First-principles data

According to r2SCAN, GdScZn4 (space group P6/mmm) has a Re(ε) at 633 nm of -5.6 and an imaginary part of the dielectric constant at a wavelength of 633 nm of 13.
According to r²SCAN+rVV10, Ag5AlCl8 (space group I-4m2) has an E_hull of 102 meV per atom, a cohesive energy of 3.06 eV atom⁻¹ and a density of 3.64 g/cm^3.
According to r²SCAN+rVV10, Ca3PdSn3Bi2 (space group P-62m) has a Pd 4d PDOS per atom integrated over occupied states of 9.4, a band center ε_4d − E_F of occupied Pd states of -3.44 eV, a Sn 5s PDOS per atom integrated over occupied states of 1.6, a band center ε_5s − E_F of occupied Sn states of -7.09 eV, a Sn 5p PDOS per atom integrated over occupied states of 2.9 and a band center ε_5p − E_F of occupied Sn states of -2.89 eV.
At the r2SCAN level, 4H-copper shows a Cu 3d PDOS at E_F (states/eV/Cu atom) of 0.099.